Computed values

r²SCAN+rVV10//rev-vdW-DF2 run on MoOCl4 on Al-precovered Mo(110) (14.3 Al/nm²), slab cell with a surface area of 1.12 nm² (remark: the same calculation in rev-vdW-DF2 missed its lab check on clean surfaces; it may split as it lands) finished: adsorption energy (negative if bound) = -5.02 eV